DFT results

W2RuIr4Cu in P3m1 was studied in GGA-PBEsol, where its volume equals 14.1 Å³/atom.
A neutral missing F atom (v_F) (next to 2 Mg) in Na2MgAlF7 in Imma, No. 74 (simulation box of 44 atoms) was studied in r2SCAN+rVV10, where its net spin moment of the cell equals 1 μB and its largest spin moment on one atom equals 0.029 μB.